Calculated properties

r2SCAN+rVV10 gives SrBrCl (P21/m) a Vzz at the Sr nucleus of 1.55 ×10²¹ V/m², a Sr quadrupolar asymmetry parameter ηQ of 0.13, a magnitude of the Sr quadrupole coupling constant of 11.5 MHz, a max. NQR freq. (Sr) of 1.91 MHz, a Vzz at the Br nucleus of 1.86 ×10²¹ V/m² and a Br quadrupolar asymmetry parameter ηQ of 0.29. r2SCAN+rVV10 predicts that vanadium ditelluride (R-3m, #166) has a DOS(EF) of 0.15 per eV per atom. r2SCAN+rVV10 predicts that Ti2IrTe6 (C2/m, #12) (remark: metallic, and in good metals electrons carry most of the heat) has a bulk modulus divided by modulus of rigidity of 1.82, a longitudinal sound velocity vL of 2.74 km s⁻¹, a shear wave velocity of 1.54 km s⁻¹, a vm of 1.71 km s⁻¹, a Debye temp. of 170 K and a minimum lattice thermal conductivity of 0.36 W/m-K. DFT (r2SCAN) predicts that the 193Ir Mössbauer effect in Ti6Ir7Ga16 (Fm-3m, #225) has a ⟨δ⟩ relative to Ir metal of 0.08 mm/s.